Simulation summary

| compound | space group | case | theory | result |
|---|---|---|---|---|
| Ca3HfTi2Ir3Ga3 | Imm2 | - | AM05 | harmonic mean of the directional hole effective masses 0.870 m_0 |
| ordered Sn0.1Si0.9 | Cm | point defect Ge(Si) (site 1 of 5), 1 in 27 | GGA-PBEsol | substitutional energy 0.02 eV |
| YAl3O6 | - | film, in (100) orientation,, about 10 Å thick (on the ordered crystal's own axes), with Sc for the outermost Al | HISS | valence band maximum below the vacuum level 3.61 eV |
| Co3AuSn2(10-10) surface | P-3m1 | 3.7 Å film | LDA | spin polarisation in the vicinity of the Fermi level -60.51 %; largest local spin magnetic moment μ_spin 1.718 Bohr magnetons |